Computed values

## InNb4Te4Se4 in R3m, no. 160
HSE06 results
sizes of the largest moments within atomic spheres (Nb): 0.46 μB

## Fr2WF7 in C2/c, no. 15
HSE06 results
sizes of the largest moments within atomic spheres (W): 0.46 μB

## Rb2VI5Br in Fmm2, no. 42
HSE06 results
sizes of the largest moments within atomic spheres (V): 1.19 μB

## CuC2O2N2H10Cl2 in P-1, no. 2
HSE06 results
sizes of the largest moments within atomic spheres (Cu): 0.69 μB

## YZn3Mn4O12 in Im-3
HSE06 results
sizes of the largest moments within atomic spheres (Mn): 2.92 μB

## Y2V2O7 in Fd-3m, no. 227
HSE06 results
sizes of the largest moments within atomic spheres (V): 0.83 μB

## FeThCl6 in C2/c, no. 15
HSE06 results
sizes of the largest moments within atomic spheres (Fe): 3.62 μB

## RbSr2Cr2F11 in I4/mmm, no. 139
HSE06 results
sizes of the largest moments within atomic spheres (Cr): 2.39 μB

## BaSr2NbO5 in Immm, no. 71
HSE06 results
sizes of the largest moments within atomic spheres (Nb): 0.41 μB

## Sr5AgO6 in C2/m, no. 12
HSE06 results
sizes of the largest moments within atomic spheres (Ag): 0.35 μB
sizes of the largest moments within atomic spheres (O): 0.18 μB

## MnGaRhO6 in P42nm
HSE06 results
sizes of the largest moments within atomic spheres (Mn): 2.63 μB
sizes of the largest moments within atomic spheres (Rh): 0.88 μB
sizes of the largest moments within atomic spheres (O): 0.17 μB

## Mo4O11 in P1, no. 1
HSE06 results
sizes of the largest moments within atomic spheres (Mo): 1.02 μB
sizes of the largest moments within atomic spheres (O): 0.11 μB

## EuMnTeO6 in P312, no. 149
HSE06 results
sizes of the largest moments within atomic spheres (Eu): 5.97 μB
sizes of the largest moments within atomic spheres (Mn): 3.30 μB

## MnSc2VO6 in P1, no. 1
HSE06 results
sizes of the largest moments within atomic spheres (Mn): 4.09 μB
sizes of the largest moments within atomic spheres (V): 0.80 μB

## HgGaF6 in P-1
HSE06 results
sizes of the largest moments within atomic spheres (Hg): 0.37 μB
sizes of the largest moments within atomic spheres (F): 0.16 μB

## Mn6O5F7 in C2
HSE06 results
sizes of the largest moments within atomic spheres (Mn): 3.99 μB
sizes of the largest moments within atomic spheres (F): 0.11 μB

## double perovskite Ba2ZnReO6
HSE06 results
sizes of the largest moments within atomic spheres (Re): 0.45 μB

## CsYVBr6 in P312
HSE06 results
sizes of the largest moments within atomic spheres (V): 2.60 μB

## K2UOs3O12 in C2, no. 5
HSE06 results
sizes of the largest moments within atomic spheres (Os): 1.11 μB
sizes of the largest moments within atomic spheres (O): 0.19 μB

## RbSr2IrO5 in Immm, no. 71
HSE06 results
sizes of the largest moments within atomic spheres (Ir): 0.86 μB
sizes of the largest moments within atomic spheres (O): 0.24 μB

## BiMn(AsO4)2 in I-4m2, no. 119
HSE06 results
sizes of the largest moments within atomic spheres (Mn): 4.33 μB

## Ag7FeF12 in R-3, no. 148
HSE06 results
sizes of the largest moments within atomic spheres (Fe): 4.12 μB
sizes of the largest moments within atomic spheres (Ag): 0.26 μB
sizes of the largest moments within atomic spheres (F): 0.10 μB

## Na3Cr3SnO8 in R-3m, no. 166
HSE06 results
sizes of the largest moments within atomic spheres (Cr): 2.51 μB

## MgRhIrO6 in P-31c, no. 163
HSE06 results
sizes of the largest moments within atomic spheres (Ir): 0.94 μB
sizes of the largest moments within atomic spheres (Rh): 0.49 μB
sizes of the largest moments within atomic spheres (O): 0.33 μB